Simulation summary

SnNb2O6 in C2/c, -4.5% biaxial strain in the (001) plane, other dimensions held by HSE06 hybrid DFT → theoretical smallest direct gap 2.268 eV
hexagonal BaAgP (barium silver phosphide) in P-6m2, #187, uniaxial strain ∥ [0001]: -4.5%, transverse dimensions constant by M06 → theoretical smallest direct gap 2.210 eV